{"formula": "In4AuSbAs4", "sg": "Imm2", "xc": "HSE", "remark": "doubtful", "ΔE_mix vs. Imm2 In₄AuSb₅ and Imm2 In₄AuAs₅ [meV per atom]": -23.68}